| Formula | Space group | Theory | Remark | Result |
|---|---|---|---|---|
| Ge₃Ni₂O₈ | C2/m, #12 | r²SCAN+U | - | number of electrons in occupied 2p states per O atom 5.0; occupied O 2p band centre relative to the VBM -3.28 eV |
| FeMg₂Pd₉ | P4/mmm, #123 | r2SCAN meta-GGA | - | mean net atomic charge of Mg from Bader analysis 1.62 e; mean net atomic charge of Fe from Bader analysis 0.86 e; mean net atomic charge of Pd from Bader analysis -0.46 e |
| BiTe₃Y | P2₁/m, #11 | r²SCAN+rVV10 | - | electron band mass 0.61 m0 |
| FeNi₁₂Sn₃ | P4/mmm, #123 | r2SCAN meta-GGA | metallic, and in good metals electrons carry most of the heat | B/G 2.11; speed of longitudinal sound waves 5.71 km s⁻¹; v_t 3.08 km s⁻¹; average sound velocity 3.44 km s⁻¹; Debye temperature 445 K; minimum lattice thermal conductivity κ_min 1.3 W/m·K |
| CoMnMo | Imma, #74 | r2SCAN meta-GGA | - | slope of ln(magnetic moment) vs. ln(volume) 1.57; bulk modulus under hydrostatic loading 218 GPa |
| InRu₂Ti | P4/mmm, #123 | r2SCAN meta-GGA | - | minimum Ru–Ti interatomic distance 2.65 Å; minimum Ru–In interatomic distance 2.79 Å |
| C₂H₁₂MoN₆O₄ | P2₁/m, #11 | r²SCAN+rVV10 | - | convex hull distance ΔE_hull 7 meV/atom; cohesive energy per atom 4.29 eV/atom; density ρ 2.01 g/cm³ |
| Ba4PCl5 | Immm | r²SCAN+rVV10 | - | principal EFG component V_zz at the P site 1.82 ×10²¹ V/m²; P quadrupolar asymmetry parameter η_Q 0.64 |